Computed values

AM05 run on rhombohedral Na5LiO6 in R32 (remark: doubtful: it includes the strain energy of another functional's geometry) finished: energy relative to the composition-weighted average of LiO and NaO in their P-6m2 forms = 64.78 meV atom⁻¹
r2SCAN+D3(BJ)-ATM run on NaLi2O3 in R32 (remark: doubtful: the cell and its end members may not have kept one structure) finished: energy relative to the composition-weighted average of LiO and NaO in their P-6m2 forms = 114.6 meV atom⁻¹